First-principles data

Calculations on a neutral Ga interstitial in LaFe2Ga9 (P6/mmm) (24-atom cell, from the pure elements) with DFT (PBEsol) yield a defect formation energy of 1.4 eV.
With HISS, we obtain for the (110) surface plane of AsFrK<sub>2</sub> (Fm-3m, no. 225) (t<sub>film</sub> = 5.9 Å) a calculated band gap of 0.4 eV.
With DFT (r2SCAN), we obtain for the (110) surface of MgZr4Zn (P4/mmm) (6.6 Å film) a work function of 3.8 eV.
Calculations on an Al dopant on a Ga site in FeGa<sub>2</sub>Ni (P4/mmm, no. 123) (1-in-16 replacement) with DFT (r2SCAN) yield a lattice constant a of 3.998 Å, a lattice constant c of 2.928 Å, a mean distance from the doped site to its 8 nearest neighbours of 2.481 Å and a change in volume per atom of -0.133 %.